First-principles data

Compound; Symmetry; Case; Method; Remark; Relative change in volume ΔV/V0 [%]
YTaO₄; #115; at 10 GPa; r2SCAN; -; -4.610
CdSnSSe; #25; at 8 GPa; r²SCAN+rVV10; -; -13.19
ordered Si₁.₅Sn₀.₅C; #156; at 8 GPa; r2SCAN; -; -5.428
Ba₂In₇Sn; #115; at 1 GPa; r2SCAN; -; -2.307
YPd₅Al₂; #139; at 10 GPa; r2SCAN; -; -5.641
YRh₂B₂C; #139; at 10 GPa; r2SCAN; -; -4.181
AgNi8In3; R3m; at 2.5 GPa; r2SCAN; -; -1.494
YbFCl; #129; at 12 GPa; HSE06; doubtful: two programs disagree under PBEsol; -12.87
CrMoO6; P4/mmm; at 5 GPa; r2SCAN; -; -2.147
GdSH; #129; at 6 GPa; PBEsol; -; -5.888
RuCo₃Ag; #160; at 8 GPa; r2SCAN; -; -3.971
TaNb₆WC₄; #156; at 8 GPa; r2SCAN; -; -2.994
TiS₂; #166; at 3 GPa; r²SCAN+D3(BJ); -; -6.900
MnFe₂Al₄; #166; at 15 GPa; PBEsol; doubtful; -8.893
Cu₂HgSiS₄; #121; at 8 GPa; HSE06; -; -8.444
NbSn₂S₃Se₃; #146; at 6 GPa; r²SCAN+rVV10; -; -12.05
NiCu₁₀Al₃; #156; at 16 GPa; r2SCAN; -; -8.469
ordered Hf₀.₇₅Zr₀.₂₅O₂; #166; at 5 GPa; r2SCAN; -; -1.751
tetragonal CHN; -; at 1 GPa; HSE06+D3; -; -10.94
Mn₂Rh₅Cu; #139; at 8 GPa; PBEsol; not the ground state; -3.235
Na2IrF6; P-31m; at 5 GPa; r2SCAN; -; -7.755
Hf₄MnFe₃; #123; at 8 GPa; r2SCAN; -; -4.167
C26H28N4O2; P21/c; at 0.5 GPa; rVV10; -; -3.153
HfFeAl₅; #123; at 2.5 GPa; r2SCAN; -; -1.924